- GaAlAs2 (space group Cc): GFN1-xTB (tight binding) relative energy E_rel (reference: Cm ordering) 0.041 meV/atom